ωB97X-D3(BJ) gives gaseous BMe2(dmp) (name: (3-dimethylaminopropyl)dimethylborane) a largest C–B–N bond angle of 110 deg.